[HSE06@PBE] In6GaAlN8 (Pm), at 9 GPa: calculated smallest valence-to-conduction band gap at the same k-point = 1.136 eV
[PET-OMAD-S+D3(BJ) (machine-learned potential)] In2SeTe (R3m) (remark: without LO-TO splitting): maximum zone-center phonon frequency (no LO-TO splitting) = 214 1/cm